Calculated properties

| compound | space group | case | method | net magnetic moment μ [Bohr magnetons per atom] |
|---|---|---|---|---|
| Co2Cu | I4/mcm | - | PBEsol | 1.14 |
| CoTiCu2 | Pmmm | on the lattice of CoNiCu2 | PBEsol | 0.06 |
| Ba2LaRuO6 | R-3 | at 2.5 gigapascals | PBE | 0.30 |
| Ti2NbWCo8 | Pmm2 | under biaxial strain of +2% in the (010) plane | PBE | 0.20 |
| CoNiCu2 | Pmm2 | uniaxially strained by +1.5% along [001], zero transverse strain | r²SCAN | 0.59 |
| MnFeAuAl | F-43m | - | revPBE | 1.23 |
| MnRu6Al | P4/mmm | - | PBEsol | 0.10 |
| LiMnO2 | Pmmn | - | LAK | 0.00 |